Simulation summary

Compound, Space group, Case, Method, Relative energy taking the Cm atomic ordering with 35% unlike-species pairs as zero [meV/atom]
W4S5Se3, Cm, Cm order with 45% unlike pairs, PET-MAD-S 1.6+D3(BJ) (machine-learned potential), -5.284